DFT results

Calculations on a Zn atom (bonded to 4 O at 1.91 to 2.12 Å) in amorphous InGaZnO4 of low density (4.75 g/cm³) (defect-free, quenched sample 6) with LAK on r²SCAN geometries (remark: such values missed their lab check; a learned potential made the glass; the sign means little, as η is near 1) yield a zinc-67 quadrupolar coupling C_Q of -25.7 MHz.